First-principles data

Compound; System; Theory; Remark; Segregation energy at the preferred site with respect to the substitutional position in bulk Cu (negative = exothermic) [eV]
Pd at the Σ5 (310)[001] symmetric tilt grain boundary in fcc Cu; one solute atom per 0.81 nm²; PBEsol; the same calculation in r2SCAN missed its lab check; -0.46